Computed values

WMoAgAl5 [P4/mmm], +1.2% biaxial strain in the (100) plane | DFT-LDA | density of states within about 0.2 eV of the Fermi level: 0.193 states/eV per atom | energy relative to the unstrained cell: 2.997 meV/atom | mean in-plane stress, positive in tension: 2.641 GPa
trigonal ScInGaN3 [P3m1], (10-10) biaxial strain, ε = -1.6% | PET-OMAD-S (machine-learned potential) | volume: 11 Å³/atom
iron phosphorus trisulfide (FePS3), sheet | DFT (PBE) | net magnetic moment: 0.8 μB/atom
TaPtS4 [P2/m] | PBE+D3(BJ) | mean distance from the S site to its 3 nearest neighbours: 2.443 Å